Simulation summary

When tetragonal Hf2MnPt9 in P4/mmm, no. 123 is calculated with r2SCAN+SOC, the orbital moment μ_L of Mn for spins parallel to the c axis is 0.029 Bohr magnetons and the μ_orb of Mn (spins ∥ [110]) is 0.026 Bohr magnetons.